First-principles data

* cubic gallium arsenide, interstitial Ir atom, charge -1, atom: Ga with 1 Ir at 2.38 Å and 4 As at 2.38 to 2.79 Å, 2.4 Å from the defect: HSE06 ΔSCF on r²SCAN geometries (remark: such values missed their lab check, which had only other elements; one k-point can split like atoms by about 0.3 eV) ΔEB(Ga 2p) relative to the perfect crystal -0.62 eV
* pristine monoclinic HfO2(001), surface Hf atom (bonded to 6 O, and to Cl of the adsorbate; 1.1 Å below the adsorbate-free surface's top heavy atom; one of 2 alike) beside intact adsorbed Si2Cl6, coverage 0.95 × 10¹⁴ cm⁻²: r²SCAN on r²SCAN+rVV10 geometries (remark: the surface is metastable, as it has a lower form; at best metastable, as a reacted form is lower) Bader charge on Hf in the ground state 2.61 e, QTAIM charge of Hf in the presence of the core hole, including the hole's charge 2.74 e, initial-state Hf 4f7/2 CLS range over like atoms (max − min) 0.16 eV
* short-circuited TaC(111)/wz-Al0.75Y0.25N(0001)/TaC(111) heterostructure with each electrode terminated by its Ta plane, film thickness 8 cation layers, ordered zigzag chains of the minor cation, B1-TaC constrained to the film's in-plane lattice, abrupt junctions, one domain, polarization away from the junction considered: r²SCAN+rVV10 (remark: not checked against measurements; the electrode is strained by up to 6.2%) interfacial Y–Ta contact density (Y in the film, Ta in the electrode) 8.1 per nm², shortest distance from a film yttrium atom to an electrode tantalum atom 3.24 Å, mean interfacial bond length between film Y and electrode Ta 3.27 Å
* reaction Si(CH3)3(OCH(CH2N(CH3)2)(CH3))* → dmap* + Si(CH3)3* on Ni(111), dmap: 1-dimethylamino-2-propoxide: RPBE//rev-vdW-DF2 (remark: not checked against measurements) ΔE_rxn (species adsorbed separately) 0.38 eV
* wurtzite gallium nitride, Sc-on-Ga substitution paired with a native N interstitial, spin magnetic moments of 2 and 1 μB in charge states +1 and 0, respectively: hybrid DFT (HSE06) (remark: from an extrapolated curve; such barriers missed their lab check, and real ones can be far lower) classical electron-capture energy barrier from the crossing of the configuration-coordinate curves, initial charge +1 0.06 eV, classical thermal barrier for hole capture from the 1D configuration-coordinate model, starting charge state 0 0.06 eV
* Nb4N3 (space group I4/mmm, #139), vacancy-mediated migration of Zr, Nb-substitutional, in a pair with V_Nb, rich limits at Δμi = 0 or zero vacancy formation energy, whichever is reached first, without other compounds: DFT (r2SCAN) (remark: this method missed its lab check; diffusion in real samples may be far faster) activation energy for diffusion including vacancy formation in the niobium-rich limit 5.65 eV, activation energy for diffusion including vacancy formation in the nitrogen-rich limit 4.02 eV
* isolated Si adatom on a 1T-HfSe2 monolayer: rev-vdW-DF2 (remark: not checked against measurements) adatom adsorption energy E_ads (gas-phase atom as zero, negative if bound) -2.673 eV
* N replacing O near the interface of an amorphous HfO2 layer on amorphous In3GaZn2O8, d = 0.5 Å from interface 1 into a-In3GaZn2O8, first shell 1 Ga / 1 Hf / 1 Zn: hybrid DFT (HSE06) (remark: one site in one model) M_tot (spin) for charge state 0 1 μ_B, shortest bond length of the N atom, to Ga, charge state 0 1.865 Å, IAO-based partial atomic charge on N at total charge 0 -0.86 e, largest Hirshfeld-projected spin on any one atom, an N atom, charge state 0 0.77 μ_B
* exchange reaction ReF6(g) + Al(CH3)2Cl(g) → ReClF5(g) + Al(CH3)2F(g): transition-state theory with Eckart tunneling on PW6B95-D3(BJ)//ωB97X-D3(BJ) (remark: not checked against measurements; overstated, as the saddle lies below the reactants; strong spin-orbit coupling is left out) base-10 logarithm of the limiting high-pressure rate constant k∞ in cm³ molecule⁻¹ s⁻¹ at 100 °C -15.5, base-10 logarithm of the limiting high-pressure rate constant k∞ in cm³ molecule⁻¹ s⁻¹ at 200 °C -15.4, base-10 logarithm of the limiting high-pressure rate constant k∞ in cm³ molecule⁻¹ s⁻¹ at 300 °C -15.4, base-10 logarithm of the limiting high-pressure rate constant k∞ in cm³ molecule⁻¹ s⁻¹ at 400 °C -15.4
* indium zinc oxide (amorphous, 5 In per 1 Zn), Zn atom (neighbours O at 2.02, 2.03, 2.05, 2.08 and 2.12 Å; nearest metal Zn at 2.92 Å; 3.69 Å from the defect) at interstitial H (charge +1; as a hydroxyl; nearest metals In at 2.7 Å, Zn at 2.7 Å, In at 2.8 Å, In at 2.9 Å and In at 3.2 Å): HSE06 ΔSCF on r²SCAN geometries (remark: not checked against measurements; a learned potential made the glass; includes a lasting rearrangement of the glass; without the cell's charged background, about 0.2 eV higher per unit of positive charge) EB(Zn 2p) − ⟨EB(Zn 2p, defect-free film)⟩ -0.38 eV
* one absorbed water molecule (undissociated or split into a hydroxyl pair) in amorphous InGaZnO4 at a reduced mass density of 5.53 g/cm³, averaged over void-adjacent sites: HSE06 (relaxed in HSE06) (remark: a learned potential made the glass; not checked against measurements, and a related check on crystals missed) energy of two hydroxyls relative to the intact molecule -0.41 eV
* amorphous oxide with a metal composition of In:Ga:Zn = 3:1:1, metal atom (of those within 4 Å) whose 1s level changes most at interstitial H (charge +1): LAK ΔSCF on r²SCAN geometries (remark: not checked against measurements; a learned potential made the glass) 1σ spread of the Ga 2p core-level binding-energy shift over 4 sites where that atom is Ga 0.13 eV
* perovskite BaTiO3/BaSnO3 (001) superlattice, 1 and 1 cation planes in turn, stress-free, space group Amm2, pseudocubic axes a ≤ b: DFT (PBEsol) (remark: the same calculation in PBEsol on the r2SCAN+rVV10 structure missed its lab check) a-axis high-frequency permittivity ε∞ 5.07, ε∞ along b 5.07, high-frequency dielectric constant along c 5.23
* clean (110) facet of RuAl, ordered monolayer of the carboxylic acid C12H24O3 (R-COOH → RCOO* + ½ H2, R = 11-hydroxyundecyl), 2-molecule cell, 5.32 molecules/nm²: r²SCAN+rVV10 on rev-vdW-DF2 geometries (remark: not checked against measurements; r2SCAN+rVV10's magnetism here may be an artefact) reaction energy per molecule relative to the uncoated surface and gas-phase molecules (negative = favorable) -2.50 eV, bare-substrate work function 4.81 eV
* indium gallium oxide (amorphous, 1 In per 2 Ga), O atom (neighbours Ga at 1.75 Å (which has 3 O), In at 2.15 Å (5 O), In at 2.26 Å (7 O); 2.79 Å from the defect) at an O vacancy (charge +2; the missing O was bonded to 2 Ga; nearest metals Ga at 2.2 Å, Ga at 2.7 Å, Ga at 2.9 Å, In at 3.4 Å and In at 3.5 Å), broadening = 1 eV, energy calibrated to expt. ZnO peak: LAK with a full core hole on r²SCAN geometries (remark: not checked against measurements; a learned potential made the glass) maximum cross-section of the 7th of 7 peaks in the O K-edge absorption spectrum 0.43 Mb
* Ge(110), with one H on each top Ge atom, etch step (*Ge)Ge(OH)3 + H2O(g) + NH3(g) → *GeH + Ge(OH)4(g) + NH3(g) (H2O breaking the last Ge-Ge back bond, with NH3 as the proton's relay; once the site has reacted with 2 H2O), 1.36 nm² cell: HSE06-D3(BJ)//r²SCAN+rVV10 with a ωB97M-V cluster correction (remark: r2SCAN+rVV10 missed its lab check on barriers; may include the relief of strain in an etched pit) activation energy of the reverse reaction starting from the adsorbed products 1.48 eV